Crystal; Space group; System; Theory; Remark; Result
Au2Cu; P-62m; (10-10) surface, 19.5 Å film; PBEsol; -; density of states N(E) averaged over approximately E_F ± 0.2 eV 0.312 states/eV per atom
HfZrSe2Te2; P3m1; neutral Te-on-Se antisite (site 2 of 4), 48-atom cell; r2SCAN+D3(BJ); -; density of states N(E) averaged over approximately E_F ± 0.4 eV 0.187 states/eV per atom
FrO₂Y; P6₃/mmc; S at the O position, 1 out of 16; mBEEF; doubtful: it includes the strain energy of another functional's geometry; substitutional energy 1.85 eV
NiSbTe; P213; (001) surface, 6.3 Å film; LDA; -; WF 4.78 eV
Cd₂HgSSe₂(112̄0) surface; P3m1; t_film = 6.4 Å; r2SCAN; -; VBM depth below vacuum 5.80 eV
Al₃NbTi₂(010) surface; Cmmm; t_film = 11.9 Å; optB86b-vdW; -; WF 4.12 eV
Pt₈Sb(100) surface; I4/mmm; t_film = 8.4 Å; HSE06; -; density of states N(E) averaged over approximately E_F ± 0.2 eV 0.722 states/eV per atom
In4AlP2As3; Cm; -; PBEsol; -; ΔE_f -0.25 eV atom⁻¹
silicon (Si); C2/m; neutral Si vacancy (site 2 of 3), 54-site supercell; PBEsol; -; theoretical HOMO-LUMO energy gap ΔE_HL 0.000 eV
C₂HfN₃Ti₄(001) surface; C2/m; t_film = 4.8 Å; HSE06; -; theoretical E_gap 0.00 eV
AuNb₄(001) surface; C2/m; t_film = 10.8 Å; r2SCAN+rVV10; -; density of states N(E) averaged over approximately E_F ± 0.2 eV 1.012 states/eV per atom
Br₂NbS₂; C2/m; nanosheet, layer count 2; HSE06+D3; -; electron affinity χ 3.66 eV